{"formula": "Ba2NiUO6", "sg": "Fm-3m", "xc": "Meep, on r2SCAN+U with the gap of HSE06", "wire grid's extinction ratio at 248 nm [dB]": 10.5, "wire grid's transmittance at 248 nm [%]": 68}
{"formula": "tetragonal Ag2BeSe4Sn", "sg": "#82", "xc": "a photodiode's simulation (drift-diffusion, with HSE06's gap and carriers and r2SCAN's spectrum)", "photodiode bandwidth [GHz]": 14.96, "bandwidth-efficiency product [GHz]": 7.05, "saturation current density [A/cm²]": 5662.1}
{"formula": "hexagonal B3Ni7", "sg": "#186", "xc": "r2SCAN", "shear modulus [GPa]": 74, "Young's modulus [GPa]": 202}
{"formula": "PdAs2O6", "sg": "P-31m", "case": "(10-12) surface", "xc": "r2SCAN", "surface energy [J/m²]": 1.02}
{"formula": "tetragonal Ca3SnTe4", "sg": "#123", "xc": "PBEsol, with HSE06's band energies", "weighted electron mobility, the mobility times the density-of-states mass to the power 3/2 [cm²/(V s)]": 42, "weighted hole mobility, the mobility times the density-of-states mass to the power 3/2 [cm²/(V s)]": 87, "hole mobility in the basal plane, where the crystal is tetragonal, trigonal or hexagonal [cm²/(V s)]": 380, "electron mobility along c, where the crystal is tetragonal, trigonal or hexagonal [cm²/(V s)]": 14, "ambipolar mobility [cm²/(V s)]": 195.1}
{"formula": "3R delafossite CuO2Y", "xc": "HSE06", "free path beyond which half of the heat is carried at 300 K by the Boltzmann equation in HSE06 [nm]": 188.6, "share of the heat-carrying phonons' scattering that is by four-phonon collisions at 300 K by the Boltzmann equation in HSE06 [%]": 8.6}
{"formula": "cubic GeNi6Pr12", "sg": "#204", "xc": "r2SCAN with the coupling to phonons", "Sommerfeld coefficient γ in r2SCAN, with any correction for spin-orbit coupling [mJ/(mol K²)]": 111.97}
{"formula": "rhombohedral GeIn3O6", "sg": "#148", "xc": "r2SCAN", "plasma energy in r2SCAN [eV]": 3.54, "resistivity at 300 K of a square wire 8 nm wide in r2SCAN [μΩ cm]": 59.6, "phonon-limited resistivity at 77 K by Ziman's formula in r2SCAN [μΩ cm]": 1.56, "Drude lifetime of the electrons at 300 K in r2SCAN [fs]": 17.6, "rise of the phonon-limited resistivity with temperature at 300 K in r2SCAN [% per K]": 0.462, "ratio of the highest to the lowest resistivity by direction": 1.08}
{"formula": "SrCa2Zn4", "sg": "Immm", "case": "(107) surface", "xc": "r2SCAN", "surface energy [J/m²]": 0.65}
{"formula": "orthorhombic IrSc3Si3", "sg": "#62", "xc": "r2SCAN", "density [g/cm³]": 5.73, "energy above competing phases [meV/atom]": -14, "cohesive energy [eV/atom]": 5.78, "states at Fermi level [per eV per atom]": 0.48}
{"formula": "Rh2UO6", "sg": "P42/mnm", "xc": "HSE06", "calculated band gap [eV]": 2.13}
{"formula": "Cu2GaTe3", "sg": "Cc", "xc": "HSE06", "free path beyond which half of the heat is carried at 300 K by the Boltzmann equation in HSE06 [nm]": 135.0, "share of the heat-carrying phonons' scattering that is by four-phonon collisions at 300 K by the Boltzmann equation in HSE06 [%]": 18.5}
{"formula": "Heusler Cu2InSc", "sg": "#225", "xc": "PBEsol", "calculated band gap [eV]": 0.00}
{"formula": "monoclinic ClNO", "sg": "#14", "xc": "rev-vdW-DF2", "volume [Å³ per atom]": 19.1}
{"formula": "hexagonal Al6CoSi2", "sg": "#189", "xc": "r2SCAN", "shear modulus [GPa]": 69, "Young's modulus [GPa]": 169}
{"formula": "orthorhombic GeN2Zn", "xc": "r2SCAN+rVV10", "bulk modulus [GPa]": 190}
{"formula": "tetragonal Cu2InLu2", "sg": "#127", "xc": "r2SCAN", "formation energy [eV per atom]": -0.43}
{"formula": "orthorhombic CeLiO3Rb", "sg": "#63", "case": "element: O", "xc": "r2SCAN, initial state alone", "mean initial-state estimate of the O 1s binding energy [eV]": 526.10, "range of the initial-state estimates of O 1s over the sites [eV]": 0.06}
{"formula": "eta2-AlCu", "xc": "r2SCAN", "density [g/cm³]": 5.49, "energy above competing phases [meV/atom]": -13, "cohesive energy [eV/atom]": 3.98, "states at Fermi level [per eV per atom]": 0.19, "expt.": "density = 5.31 g/cm³ (η)"}
{"formula": "BiInTe", "sg": "Pbam", "case": "start: r²SCAN, carriers: electrons", "xc": "G0W0@r2SCAN, with spin-orbit coupling where it matters, averaged at 300 K, over all directions", "mean electron mass by G0W0 [mₑ]": 0.098}
{"formula": "orthorhombic Ca5Sn2", "sg": "#66", "xc": "Meep, on r2SCAN", "wire-grid extinction ratio at 193 nm [dB]": 6.1}
{"formula": "Ti8C5", "sg": "R-3m", "xc": "r2SCAN", "shear modulus [GPa]": 123, "Young's modulus [GPa]": 300}
{"formula": "tetragonal Au4Ga4K", "sg": "#137", "xc": "r2SCAN+rVV10", "remark": "with spin-orbit coupling", "energy above competing phases [meV/atom]": 51}
{"formula": "ilmenite-type NaNbO3", "case": "temperature: 300", "xc": "HSE06", "lattice thermal conductivity in its best direction at 300 K by the Boltzmann equation in HSE06 [W/(m K)]": 5.85, "mean lattice thermal conductivity with one isotope of each element at 300 K by the Boltzmann equation in HSE06 [W/(m K)]": 4.76, "share of the heat-carrying phonons' scattering that is by four-phonon collisions at 300 K by the Boltzmann equation in HSE06 [%]": 8.1, "free path beyond which half of the heat is carried at 300 K by the Boltzmann equation in HSE06 [nm]": 22.1, "lattice thermal conductivity along a at 300 K by the Boltzmann equation in HSE06 [W/(m K)]": 5.85, "lattice thermal conductivity along b at 300 K by the Boltzmann equation in HSE06 [W/(m K)]": 5.85}
{"formula": "ErCu2In", "sg": "Fm-3m", "case": "(331) surface", "xc": "r2SCAN", "work function [eV]": 3.50}
{"formula": "NiV3O8", "sg": "P1", "xc": "r2SCAN+U", "remark": "the magnetic order is undecided", "magnetic moment [μB per atom]": 0.25}
{"formula": "orthorhombic AgSr", "sg": "#63", "case": "spin-orbit: if heavy", "xc": "r2SCAN", "logarithmic mean energy of the phonons that couple in r2SCAN, with any correction for spin-orbit coupling [meV]": 8.7, "product of λ and the phonons' mean square energy [meV²]": 23.3}
{"formula": "thortveitite (O7Sc2Si2)", "xc": "r2SCAN", "electronic permittivity by r2SCAN": 3.33}
{"formula": "monoclinic S2SeZn3", "sg": "#9", "xc": "r2SCANh", "calculated least direct gap [eV]": 3.01, "calculated band gap with spin-orbit coupling [eV]": 2.96, "density [g/cm³]": 4.56, "energy above competing phases [meV/atom]": 6}
{"formula": "MgMnB2O5", "sg": "P-1", "xc": "r2SCAN+U", "density [g/cm³]": 3.35, "energy above competing phases [meV/atom]": 0}
{"formula": "rhombohedral Al6PtSi4Tb2", "sg": "#166", "xc": "r2SCAN, with independent particles", "film's extinction coefficient k at 365 nm": 2.60, "film's refractive index n at 365 nm": 2.84}
{"formula": "tetragonal AuKSe2", "sg": "#127", "xc": "HSE06", "calculated least direct gap [eV]": 1.90}